Calculated properties

Y2Pt3Si2 (#55)
functional: r2SCAN meta-GGA
Re(ε) at 633 nm: 14
imaginary part of the relative permittivity at 633 nm: 23